Calculated properties

hydroxylated (0001) surface of α-Al$_2$O$_3$ with a bridging OH density of 15.3 nm⁻², O atom (in CH3O3S, which has no bond to the surface; bonded to S; accepting an H bond from O; one of 2 alike) of reacted MeSO3H (split into CH3O3S (with no bond to the surface) and H (on O)), adsorption density 0.73 nm⁻² by r2SCAN+rVV10 (remark: other products may be lower) -> length of the O–S bond 1.45 Å, H···A distance as acceptor A in O–H···A 1.90 Å, height relative to the topmost heavy atom of the surface before adsorption 2.8 Å
Si(100)-(2×1) slab with one OH at the same end of every dimer in a row and one H at the opposite end, O atom (in CH4O2S, which has no bond to the surface; bonded to S) of reacted MeSO3H (split into CH4O2S (with no bond to the surface) and O (on Si)), adsorption density 0.85 nm⁻² by r2SCAN+rVV10 (remark: other products may be lower) -> length of the O–S bond 1.47 Å, height relative to the topmost heavy atom of the surface before adsorption 1.3 Å
clean (110)-oriented NiAl surface, O atom (bonded to S, and to Al of the surface) of intact adsorbed SO2, adsorption density 1.08 nm⁻² by r2SCAN+rVV10 -> length of the O–S bond 1.58 Å, interatomic distance of the O-Al bond (adsorbate to substrate) 1.83 Å, height relative to the topmost heavy atom of the surface before adsorption 1.8 Å
pristine Cu(111), O atom (bonded to S, and to Cu of the surface) of intact adsorbed SO2, adsorption density 1.14 nm⁻² by r2SCAN+rVV10 -> length of the O–S bond 1.53 Å, interatomic distance of the O-Cu bond (adsorbate to substrate) 2.02 Å, height relative to the topmost heavy atom of the surface before adsorption 2.0 Å
dried amorphous SiO$_2$ surface with strained, exposed Si and a free OH density of 1.4 nm⁻², O atom (in CH3O3S; bonded to S, and to Si of the surface) of reacted MeSO3H (split into CH3O3S (on Si) and H (on O)), adsorption density 0.69 nm⁻² by r2SCAN+rVV10 (remark: one small patch, and a learned potential made the glass; the surface is metastable, as it has a lower form; other products may be lower) -> length of the O–S bond 1.59 Å, interatomic distance of the O-Si bond (adsorbate to substrate) 1.67 Å, height relative to the topmost heavy atom of the surface before adsorption -0.1 Å
gaseous methanesulfonic acid (MeSO3H), O atom (bonded to S; one of 2 alike), molecule in vacuo by r2SCAN+rVV10 -> length of the O–S bond 1.42 Å
Mo(110) surface with a 1/2 ML (2×1) oxygen overlayer in threefold sites, O atom (bonded to S) of intact adsorbed MeSO3H, adsorption density 0.89 nm⁻² by r2SCAN+rVV10 (remark: at best metastable, as a reacted form is lower) -> length of the O–S bond 1.42 Å, height relative to the topmost heavy atom of the surface before adsorption 3.4 Å
hydroxylated (111)-oriented slab of bixbyite In$_2$O$_3$ with 3.4 bridged OH groups per nm², O atom (in CH3O3S; bonded to S, and to In of the surface; one of 3 alike) of the adsorbed product of the step OH* + MeSO3H → O3SMe* + H2O, adsorption density 0.56 nm⁻² by r2SCAN+rVV10 (remark: the product may have lower forms) -> length of the O–S bond 1.46 Å, interatomic distance of the O-In bond (adsorbate to substrate) 2.33 Å, height relative to the topmost heavy atom of the surface before adsorption 0.5 Å